Computed values

gaseous Cr(CO)5(SMe2) (name: pentacarbonyl(dimethyl sulfide)chromium) was studied in ωB97M-V//ωB97X-D3(BJ), where its C 2p share of the extra electron's orbital in the fragmented anion equals 40 %, its Cr 3d share of the extra electron's orbital in the fragmented anion equals 30 %, its O 2p share of the extra electron's orbital in the fragmented anion equals 18 %, its share of the extra electron's orbital in the fragmented anion that lies outside the free atoms' occupied shells equals 6 % and its root-mean-square radius of the extra electron's orbital in the fragmented anion equals 2.0 Å.